Computed values

[HSEsol] NaZnP (space group P4/nmm), (100) surface, 10.0 Å film: calculated smallest direct gap = 1.288 eV
[r2SCAN] Co₃Fe (space group Pm-3m), (111) surface, 4.0 Å thin film: work function = 4.83 eV